Calculated properties

According to DFT (PBEsol), a (11-20)-oriented surface of Ni3Cu intermetallic [R-3m] (3.7 Å slab) has a mean distance to the nearest neighbour of 2.341 Å, a distance between the film's outermost nuclei of 2.443 Å and a shortest distance between two atoms of 2.253 Å.
At the HSE06 hybrid DFT level, a (010)-oriented surface of iron palladium antimonide FePdSb4 [P2_1/c] (12.7 Å slab) shows a density of states within about 0.2 eV of the Fermi level of 0.201 states/eV per atom.
At the HSE06+D3(BJ) level, Hf4Se5Te3 [Pm] shows a calculated smallest direct gap of 0.616 eV.
According to LAK, FeAl6 [Cmcm] has a density of states within about 0.4 eV of the Fermi level of 0.287 states/eV per atom.
At the HISS level, a (11-20) film of BaMoF6 (about 11 Å thick (on the ordered crystal's own axes), with Br for the outermost F) shows a net moment of 0.25 μB per atom.
According to HSE06 hybrid DFT, a substitutional Si impurity at the O site in ZrGeO4 [I4_1/a] (6.25% Si doping) has a lattice constant c of 10.79 Å, a mean distance from the doped site to its nearest neighbour of 1.715 Å and a change in volume per atom of 11.78 %.
At the DFT (PBEsol) level, a (110)-oriented surface of MgSc2Mn intermetallic [P4/mmm] (8.9 Å slab) shows a net moment of 0.49 μB per atom.
At the SG4 level, a substitutional Mg impurity at the Sc site (site 2 of 3) in Sc5PtAu4 intermetallic [P4/mmm] (substituted fraction x = 1/20) (remark: doubtful: it includes the strain energy of another functional's geometry) shows a substitution energy of 0.29 eV.
At the optPBE-vdW level, a (001)-oriented surface of B20 NiSi [P2_13] (8.9 Å slab) shows a work function of 4.90 eV. When NiSi (Pnma) is measured, the work function is 4.7 eV.
At the r2SCAN meta-GGA level, Ge substituting for Sb in ScSbO4 [I41md] (1 in 4) shows a lattice constant a of 6.644 Å, a lattice constant c of 6.346 Å, a mean distance from the doped site to its 6 nearest neighbours of 1.939 Å and a change in volume per atom of -1.870 %.
At the DFT (PBEsol) level, the (110) surface of PdAuSn [I4mm] (12.5 Å film) shows a surface energy of 0.64 J/m².
According to DFT-LDA, a substitutional Cl impurity at the O site (site 1 of 6) in tantalum niobium oxide TaNbO5 [C2] (substituted fraction x = 1/20) (remark: doubtful: it includes the strain energy of another functional's geometry) has a substitution energy of 4.16 eV.